First-principles data

- alpha-quartz silica (P3$_{2}$21), (Vac$_{Si}$ + H$_{i}$) complex, spin state with total moment 1 μB for defect charge -2 and 0 μB for defect charge -3, metastable form of the defect at charge -2: r²SCAN (remark: one charge is never the lowest (negative U); an unsure charge correction; other motions may carry the capture; such barriers missed their lab check, and real ones can be far lower) Marcus capture barrier (hole capture at charge -3) 1.59 eV